We ran optB88-vdW//rev-vdW-DF2 on the dissociation of Mo(NH)F4* into MoF4* and NH* on Mo/N-terminated β-Mo2N(001) (remark: this method puts whole depositions too far uphill) and found that its reaction energy (each species adsorbed separately) is -0.13 eV.

When the dissociation step *Al(CH3)3I → *Al(CH3)2I + *CH3 on the Al-terminated (001) facet of theta-phase CuAl2 is calculated with r2SCAN+rVV10//rev-vdW-DF2 (remark: this method puts whole depositions too far uphill), the reaction energy (each species adsorbed separately) is -0.52 eV.